When Mo3Au2 [#139] (fixed Nb3Au2 cell) is calculated with PBEsol, the compression modulus is 126 GPa.
When Zr4HfVN6 [#12] is calculated with r2SCAN, the compression modulus is 158 GPa.
We ran rev-vdW-DF2 on Ag2TiCl6 [#148] and found that its compression modulus is 25 GPa.
We ran PET-OMat-S (machine-learned potential) on rock salt yttrium monoxide and found that its compression modulus is 124 GPa.
We ran PBEsol on CoAg7 [#139] and found that its compression modulus is 124 GPa.
We ran SevenNet-0 (machine-learned potential) on Ta4Sb2AsP [#164] and found that its compression modulus is 146 GPa.
We ran PBEsol on TaIr3Al2 [P4/mmm] (at 5 GPa) and found that its compression modulus is 289 GPa.
When HfMnCoSn [#216] is calculated with HISS, the compression modulus is 196 GPa.
We ran PET-OMAD-S (machine-learned potential) on SrCaAu2Ga2 [#164] and found that its compression modulus is 57 GPa.
When TbPdC2 [#38] is calculated with SevenNet-0 (machine-learned potential), the compression modulus is 129 GPa.
When HfZr4In [#65] is calculated with PET-MAD-S 1.6 (machine-learned potential), the compression modulus is 87 GPa.
We ran PET-OMat-S (machine-learned potential) on RhPd3 [#65] and found that its compression modulus is 179 GPa.
We ran MACE-MPA-0 (machine-learned potential) on Sr4PdAu3 [#25] and found that its compression modulus is 36 GPa.
When CaAuZn2Ge [#107] is calculated with PET-OMat-S (machine-learned potential), the compression modulus is 67 GPa.
We ran HSE06 on SrB2O3F2 [#157] and found that its compression modulus is 86 GPa.
When Li2CaGe [#225] is calculated with r2SCAN, the compression modulus is 41 GPa.